compound	symmetry	theory	largest Pockels coefficient [pm/V]	largest n3r [pm/V]	largest n3r over the permittivity along the field [pm/V]
lithium strontium orthosilicate	P3121, no. 152	r2SCAN	0.05	0.22	0.03
GaAl2N3	Cc, no. 9	r2SCAN	0.47	4.75	0.55
alpha-quartz BeF2	P3121	r2SCAN	0.09	0.22	0.06
Al2TeS2	I41md, no. 109	r2SCAN and r2SCAN+rVV10	0.56	6.58	0.89
Al2BiP	I-42d, no. 122	r2SCAN and r2SCAN+rVV10	0.95	33.2	2.61
MgBeSe2	I-42d	r2SCAN	0.18	2.01	0.27
wurtzite beryllium telluride	-	r2SCAN	0.27	4.90	0.59
GaSi3C3N	Pm, no. 6	r2SCAN	0.40	6.27	0.63